Computed values

Q: What does HSE06 hybrid DFT give for a (10-11) slab of Ba<sub>3</sub>Sr<sub>2</sub>In<sub>4</sub> (space group P-3m1) (t<sub>film</sub> = 9.2 Å)?
A: The density of states within about 0.2 eV of the Fermi level is 0.438 states/eV per atom.

Task: estimate the DFT (PBEsol) result for neutral Va<sub>Al</sub> (next to 6 Al and 6 Cu) in Pt<sub>2</sub>Cu<sub>3</sub>Al<sub>2</sub> (space group R3m) (28-atom host supercell).
Answer: density of states within about 0.4 eV of the Fermi level 0.417 states/eV per atom

Q: What does r2SCAN meta-GGA give for neutral Cl<sub>i</sub> in Cs<sub>2</sub>SeF<sub>2</sub>Cl<sub>4</sub> (space group I4/mmm) (36-atom host supercell)?
A: The largest shift of a host atom is 0.063 Å.

Task: estimate the r2SCAN+SOC result for Pd<sub>5</sub>BiSe<sub>2</sub> (space group I4/mmm).
Answer: density of states within about 0.2 eV of the Fermi level 0.491 states/eV per atom

Q: What does SevenNet-0 (machine-learned potential) give for Mg<sub>3</sub>Pt<sub>2</sub>PdGa<sub>3</sub> (space group P-62m) (remark: doubtful: it relaxed to a cell whose proportions differ from the given one's by over 8%)?
A: The bulk modulus is 80 GPa.

Q: What does DFT (PBEsol) give for a (0 1 0) slab of InGa<sub>2</sub>BAs<sub>4</sub> (space group Cm) (t<sub>film</sub> = 3.9 Å)?
A: The ionization potential is 5.30 eV.

Task: estimate the HISS+SOC result for a (11-20) slab of BaPdP (space group P6<sub>3</sub>/mmc) (t<sub>film</sub> = 8.3 Å) (remark: doubtful).
Answer: computed band gap 0.23 eV

Task: estimate the PET-MAD-S 1.6 (machine-learned potential) result for the (11-20) surface of Ga3Al2N3P2 (space group R3m) (5.1 Å film).
Answer: surface energy 0.95 J/m²